DFT results

When Ge(111) bearing one H per top Ge atom, following adsorption of 6.4 H per nm² (1.25 nm² surface cell) is calculated with r2SCAN+rVV10 (remark: a rebuilt layer, which a real surface needn't reach; from a provisional projection), the mean ICOHP for H-Ge pairs where the added H binds to 1 Ge is -6.00 eV and the mean H-Ge bond order (ICOBI) for added H bonded to 1 Ge is 0.95.